Simulation summary

Formula; Case; Functional; Remark; ΔE_TS (vs. separated reactants) [eV]; Activation energy E_a referenced to the adsorbed state [eV]
amorphous HfO2 with 6.7 OH per nm²; "reaction Hf(NMe2)4 → HfC8H24N4(H)* (in which the surface's O-H bond parts, with what it took from the surface in brackets; Hf(NMe2)4 = tetrakis(dimethylamido)hafnium) at a full inhibitor layer of CF3C2H4SH (bound by CF3C2H4SH + OH* → C3H4SF3* + H2O; 3.3 per nm²), 1.19 nm² cell"; r2SCAN+rVV10; "not checked against measurements; from a constrained structure, not a true saddle; one patch of a glass that a learned potential made"; -0.63; 0.17